Computed values

When the gas-phase dissociative ionization e⁻ + MgCp(vinyl) → Mg(vinyl)⁺ + Cp + 2 e⁻ is calculated with CCSD(T)//ωB97X-D3(BJ) (remark: not checked against measurements), the reaction threshold energy from thermochemistry at 0 K is 10.42 eV.
We ran HSE06+rVV10 on r2SCAN+rVV10 geometries on V/1H-MoTe$_2$ monolayer with one upper-face Te monovacancy (one V atom, no substrate) (remark: not checked against measurements; the top is a crossing of two electronic states; assumes that the spin changes freely; leaving the opening costs more) and found that its barrier to cross the sheet from its most stable binding site is 2.07 eV.